Simulation summary

Compound	System	Theory	Remark	Result
Cl on O's site in amorphous InGaZnO4 (cooled at 3 K/ps)	mean over sites, Fermi level at the conduction band minimum, against ½Cl2 and ½O2	r2SCAN	a learned potential made the glass; not checked against measurements; some of its traps are shallow in r2SCAN, and may ionise in a larger cell	formation energy (charge -1) 3.49 eV
cyclo[CH2CH2CH2CHCHCH](ads) on Ru(10-11)	-	rev-vdW-DF2	this method missed its lab check	formation energy (against CH4(g) and H2(g)) 3.65 eV
H(ads) on Mo(110) predosed with C to 9.1 atoms per nm²	in-plane cell area 1.75 nm²	RPBE//rev-vdW-DF2	the same calculation in rev-vdW-DF2 missed its lab check on clean surfaces; the surface itself rearranges; the layer rearranges into a lower form than its reference; may include a further rebuilding of the surface	formation energy (against H2(g)) -1.18 eV